lithium beryllium antimonide LiBeSb (space group P6₃mc, no. 186) by AFQMC on the volume (against r2SCAN) -> relative AFQMC correction to the equilibrium volume -1.9 %